Pm-3m LaZn(111) on P63/mmc MoTe2(0001) | r²SCAN+rVV10 | minimum distance across the interface d_min: 3.14 Å | interface dipole potential: -1.67 eV
CsCl-type SmRh (111)/hexagonal WSe2 (0001) interface | r²SCAN+rVV10 | minimum distance across the interface d_min: 2.36 Å | interface dipole potential: -0.333 eV
tetragonal MnIr (110)/4H-CdBr2 (0001) [4H polytype] interface | r²SCAN+rVV10 | minimum distance across the interface d_min: 2.96 Å | interface dipole potential: 0.774 eV
fcc Au (111)/tetragonal BaS3 (101) interface, lattice match 2 | r²SCAN+rVV10 | minimum distance across the interface d_min: 2.40 Å | interface dipole potential: 1.25 eV
tetragonal BiOBr (001)/rhombohedral LaAlO3 (01-12) interface | r²SCAN+rVV10 | minimum distance across the interface d_min: 3.09 Å
Fm-3m Al(110) on Pm-3m CsHgF3(110) | r²SCAN+rVV10 | minimum distance across the interface d_min: 1.69 Å | interface dipole potential: -1.14 eV
tetragonal Ta5Si3 (101)/chalcopyrite CuInTe2 (110) interface, lattice match 2 | r²SCAN+rVV10 | minimum distance across the interface d_min: 2.40 Å | interface dipole potential: -0.645 eV
P3121 Se(10-10) on Cmc21 Si2N2O(100), fit 4 | r²SCAN+rVV10 | minimum distance across the interface d_min: 1.85 Å